DFT results

With DFT (r2SCAN), we obtain for Cs₂ZrPAs (space group Immm, No. 71) (remark: doubtful: it includes the strain energy of another functional's geometry) a heat of formation of -0.38 eV/atom.
With DFT-PBE, we obtain for lead germanide (PbGe₇) (space group I-42m, No. 121) a cell volume per atom of 26.0 A^3/atom.
With DFT-PBEsol, we obtain for Mg₆S₅Se (space group P3m1, No. 156) a lattice constant a of 4.037 Å, a c lattice constant of 19.65 Å, a D_calc of 2.306 g cm⁻³, a mean nearest-neighbour (NN) spacing of 2.454 Å, a smallest first-neighbour distance of selenium of 2.523 Å and a maximum distance from Se to its first-shell neighbors of 2.573 Å.
With DFT (LDA), we obtain for Mg4ReN4 (space group P-43m) a density of electronic states g(E) within roughly 0.2 eV on either side of the Fermi level of 0.883 states/eV per atom and a largest on-site spin moment of 0.032 Bohr magnetons.
With PET-OMat-S (machine-learned potential), we obtain for zirconium tantalum carbide (ZrTa₅C₆) (space group P-3m1, No. 164) (remark: without LO-TO splitting) a top zone-centre optical mode of 668 1/cm.
Calculations on rubidium tin oxide (Rb₄SnO₄) (space group P-1, No. 2) (+3% uniaxial strain parallel to [100]) with SCAN yield a harmonic average of the effective mass of holes over crystal directions of 3.323 mₑ.
Calculations on Sr₂NiIn₄Ga₆ intermetallic (space group I4/mmm, No. 139) with DFT-PBE yield a magnetic moment of 0.00 μ_B/atom.
With PBE0, we obtain for BaPbSn2O6 (space group P4/mmm) (-0.5% uniaxial strain along [001]) a theoretical smallest valence-to-conduction band gap at the same k-point of 4.261 eV.
Calculations on InGaSeTe (space group P-6m2, No. 187) (at 1 GPa) with PBE+D3(BJ) yield a lattice constant a of 4.021 Å, a c lattice constant of 16.39 Å, a D_calc of 5.660 g cm⁻³ and a mean nearest-neighbour (NN) spacing of 2.634 Å.
With DFT (LDA), we obtain for a sheet of SnSeS a lattice constant a of 3.699 Å, a unit cell dimension b of 6.386 Å, a mean nearest-neighbour (NN) spacing of 2.600 Å, a separation of the outermost nuclei along the surface normal of 3.217 Å, a smallest first-neighbour distance of selenium of 2.670 Å and a maximum distance from Se to its first-shell neighbors of 2.672 Å.
Calculations on HfGeO4 (space group Cmmm) (-1.6% biaxial strain in the (010) plane) with DFT-PBEsol yield a lattice constant a of 6.395 Å, a unit cell dimension b of 6.649 Å, a c lattice constant of 2.995 Å, a D_calc of 8.219 g cm⁻³, a mean nearest-neighbour (NN) spacing of 1.908 Å and a smallest first-neighbour distance of germanium of 1.852 Å.
Calculations on Ti2Cl3I3 (space group Amm2) (+1% uniaxial strain along [100]) with PBE+D3(BJ) yield a cell volume per atom of 29.7 A^3/atom.